Calculated properties

Task: estimate the PBEsol result for wurtzite-stannite Cu2ZnGeS4 in #31 (+0.8% uniaxial strain along [010]).
Answer: computed band gap 0.5 eV
Experiment gives unstrained Cu2ZnGeS4 (orthorhombic, Pmn21) a band gap of 2.1 eV.

Q: What does HSE06+D3 give for C20H16Br2 in P-1 (at 1.5 GPa)?
A: The computed band gap is 4.1 eV.

Task: estimate the HSE06 result for TiMo2TaSe8 in P-6m2.
Answer: computed band gap 0.0 eV

Q: What does optPBE-vdW give for Hg3Zn5S6Se2 in #156 (-0.8% biaxial strain in the (0001) plane)?
A: The computed band gap is 0.0 eV.

Task: estimate the optB88-vdW result for RuAs4 in #20 (remark: doubtful: the gap is so narrow that the bands may be crossed or inverted).
Answer: computed band gap 0.1 eV

Task: estimate the vdW-DF-cx result for K2ZnCl2Br2 in #139 (on the lattice of K2CdCl2Br2).
Answer: computed band gap 2.8 eV

Q: What does PBEsol give for SiC in P-4m2 (-0.5% biaxial strain in the (001) plane)?
A: The computed band gap is 0.0 eV.
In the lab, unstrained SiC (hexagonal, P63mc) shows a band gap of 2.99 eV (indirect).

Q: What does rVV10 give for HfRh4In2Si in #123 (+2% biaxial strain in the (001) plane)?
A: The computed band gap is 0.0 eV.

Q: What does HSEsol give for CdAs2 in #98 (+1.6% biaxial strain in the (100) plane)?
A: The computed band gap is 0.7 eV.
As measured, unstrained CdAs2 (I4122) has a band gap of 1.0 eV (298 K).

Task: estimate the r²SCAN+rVV10 result for MnI3 in #193 (spins up-up-down-down).
Answer: computed band gap 0.0 eV

Q: What does SOGGA give for SnSe in #11 (-3% uniaxial strain along [100])?
A: The computed band gap is 0.2 eV.
In the lab, unstrained SnSe (Pnma) shows a band gap of 0.9 eV (indirect).

Q: What does MS-PBEl give for Mo2VReTe8 in #44?
A: The computed band gap is 0.5 eV.

Q: What does PBEsol give for FePt6Ni in #123 (+3% biaxial strain in the (001) plane)?
A: The computed band gap is 0.0 eV.

Q: What does HSE03 give for Hg5Se4Te in #156?
A: The computed band gap is 0.0 eV.

Q: What does AM05 give for MgBeCd2Te4 in #156?
A: The computed band gap is 1.3 eV.

Q: What does AM05 give for Ta2Re in I4/mmm?
A: The computed band gap is 0.0 eV.